{"formula": "cyclo[CCHCHCHCH] adsorbed on Ni/Si-terminated NiSi(010) (axes b < a < c)", "xc": "rev-vdW-DF2", "total net Bader charge summed over the adsorbate atoms [e]": -1.23, "ΔΦ_ads at an area of 1.16 nm² per adsorbate [eV]": -0.45, "wavenumber of the stiffest harmonic adsorbate mode [1/cm]": 3136}